Calculated properties

| crystal | system | method | remark | ¹⁷O C_Q [MHz] |
|---|---|---|---|---|
| InGaZnO4 in a low-density amorphous state at 5.24 g/cm³ | O atom (bonded to 2 In and 1 Zn; 3.59 Å from the defect) at an O vacancy holding one H (charge +1; as H on metal; the missing O was bonded to 2 Ga and 1 Zn; nearest metals Ga at 1.8 Å, Ga at 2.1 Å, Zn at 2.7 Å, In at 3.6 Å and In at 3.9 Å) | HSE06 on r²SCAN geometries | such values missed their lab check; a learned potential made the glass | 3.89 |